DFT results

With PBEsol, we obtain for TaNiP (P6<sub>3</sub>/mmc) (at the lattice parameters of HfNiP) a ρλ along the c-axis of 31.77 10⁻¹⁶ Ω m². With r2SCAN, we obtain for Ca2CuIn (P4/mmm) a ρλ along the c-axis of 13.56 10⁻¹⁶ Ω m². With r2SCAN, we obtain for Sc<sub>2</sub>HfAu<sub>2</sub> (P-3m1) a ρλ along the c-axis of 31.14 10⁻¹⁶ Ω m². With r2SCAN, we obtain for ZrRhPt (P6<sub>3</sub>/mmc) a ρλ along the c-axis of 10.12 10⁻¹⁶ Ω m². With r2SCAN, we obtain for Zr<sub>2</sub>RuZn<sub>2</sub> (I4/mmm) a ρλ along the c-axis of 29.69 10⁻¹⁶ Ω m². Calculations on LaPtGe<sub>2</sub>Si (I4mm) (at the lattice parameters of LaNiGe<sub>2</sub>Si) with r2SCAN yield a ρλ along the c-axis of 39.20 10⁻¹⁶ Ω m². Calculations on Ta<sub>3</sub>W<sub>2</sub> (I4/mmm) (at the lattice parameters of Ta<sub>3</sub>Nb<sub>2</sub>) with r2SCAN yield a ρλ along the c-axis of 10.63 10⁻¹⁶ Ω m². Calculations on MoAgPt (I4mm) with r2SCAN yield a ρλ along the c-axis of 14.65 10⁻¹⁶ Ω m². Calculations on LuAu<sub>2</sub>AgGa<sub>2</sub> (P-3m1) with r2SCAN yield a ρλ along the c-axis of 10.49 10⁻¹⁶ Ω m². With r2SCAN, we obtain for LaMgAg (I4/mmm) a ρλ along the c-axis of 15.86 10⁻¹⁶ Ω m². With r2SCAN, we obtain for CaZn<sub>3</sub>Al (I4mm) (at the lattice parameters of SrZn<sub>3</sub>Al) a ρλ along the c-axis of 10.95 10⁻¹⁶ Ω m². Calculations on LuNi2B2C (I4/mmm) (+1.5% uniaxial strain along [001], other dimensions held) with r2SCAN yield a ρλ along the c-axis of 9.299 10⁻¹⁶ Ω m², an E<sub>strained</sub> − E<sub>unstrained</sub> of 2.446 meV/atom and a σ (uniaxial, tension positive) of 5.191 GPa.